DFT results

B1 CdS was studied in B3LYP, where its computed band gap equals 1.35 eV. When CdS (phase not stated) is measured, the band gap is 2.4 eV (direct, bulk).
NbW2Mo3C6 in P3m1 (+1.5% uniaxial strain along [11-20]) was studied in MACE-MPA-0 (machine-learned potential), where its energy relative to the unstrained cell equals 3.337 meV/atom and its uniaxial stress, positive in tension equals 6.756 GPa.
Within PET-MAD-S 1.6 (machine-learned potential), Y6InAlN8 in C2/m is found to have a formation energy of -1.60 eV per atom.
Within SevenNet-0 (machine-learned potential), Zn3InAlO6 in R3m is found to have a volume of 12.0 Å³ per atom.
clinoenstatite (MgSiO3) in P2_1/c (under biaxial strain of -0.8% in the (010) plane) was studied in rigid-ion Morse (force field), where its energy relative to the unstrained cell equals 0.922 meV/atom and its mean in-plane stress, positive in tension equals -1.762 GPa.
TiO2 in P4_2/nmc (at a pressure of 8 GPa) was studied in DFT-LDA, where its electron effective mass equals 0.65 electron masses. Measurements on TiO2 (anatase, I41/amd) at ambient pressure find an electron mass of 1 m_e (approximate).
Within DFT (PBEsol), Ge3Hf3N8 in P-6 (at a pressure of 10 GPa) is found to have a computed band gap of 1.05 eV.
RhAl in Pm-3m (with the lattice vectors of NiAl) was studied in r2SCAN meta-GGA, where its mean distance to the nearest neighbour equals 2.478 Å and its mean distance from the Rh site to its 8 nearest neighbours equals 2.478 Å.
trigonal Te (under biaxial strain of +2% in the (0001) plane) was studied in PET-MAD-S 1.6+D3(BJ) (machine-learned potential), where its energy relative to the unstrained cell equals 1.894 meV/atom and its mean in-plane stress, positive in tension equals 0.408 GPa.
Within DFT (PBE), edgarbaileyite (Hg6Si2O7) (+1% axial strain in the [010] direction) is found to have a computed smallest direct gap of 1.802 eV.
Within PBEsol+D3(BJ)-ATM, MoReS4 in P-6m2 is found to have a computed band gap of 0.00 eV.
Within DFT-LDA, InGaN2 in P3m1 is found to have a volume of 13.2 Å³ per atom.
Within DFT (PBEsol), LiVF4 in I41md is found to have a volume of 10.7 Å³ per atom.
RbIn3Se2 in P6/mmm was studied in DFT (PBEsol), where its density equals 5.793 g/cm³, its mean distance to the nearest neighbour equals 3.125 Å, its lattice constant c equals 4.759 Å and its mean distance from the In site to its 2 nearest neighbours equals 3.011 Å.
Within PBE+U, Rb2Cd3NiF10 in P-1 is found to have a formation energy of -2.55 eV per atom.
Within DFT (PBE), MoWO6 in P4mm (uniaxial ε_[110] = -3.6%, ε_⊥ = 0) (remark: doubtful: the cells may differ in a second way, such as a distortion that only some of them made, so their differences needn't come from the stated change) is found to have an electron effective mass of 0.35 electron masses.
Within MACE-MPA-0 (machine-learned potential), CoNiB in Ima2 is found to have a volume of 8.7 Å³ per atom.
LiLa2FeO6 in R-3 (under biaxial strain of -2.4% in the (0001) plane) was studied in r2SCAN meta-GGA (remark: doubtful: two programs disagree under PBEsol), where its computed band gap equals 1.08 eV.
RhCoAl2 in C2/m was studied in r2SCAN meta-GGA (remark: not the ground state), where its magnetic moment equals 0.33 μB per atom.
InGa5N6 in Cm (+1% axial strain in the [001] direction) was studied in HSE06@PBE, where its computed smallest direct gap equals 2.309 eV.
Within HSE06 hybrid DFT, Cd4SeSTe2 in Pm (under biaxial strain of -1.2% in the (001) plane) is found to have a computed smallest direct gap of 0.693 eV.
Zn2SSe in P3m1 was studied in r2SCAN meta-GGA, where its lowest optical phonon at the zone centre (negative if imaginary) equals 63.64 cm⁻¹.
Sc2In2Al3N7 in Cm (under biaxial strain of -0.75% in the (001) plane) was studied in DFT (PBEsol), where its longest distance from In to its first shell of neighbours equals 2.337 Å and its strain normal to the (001) plane equals 0.503 %.
Within DFT (PBEsol), GaSc3O6 in R3 is found to have a lowest optical phonon at the zone centre (negative if imaginary) of 182.7 cm⁻¹, a mean electronic relative permittivity of 4.752, a long-wavelength refractive index (mean over directions) of 2.180 and a birefringence (extraordinary less ordinary index) of -0.076.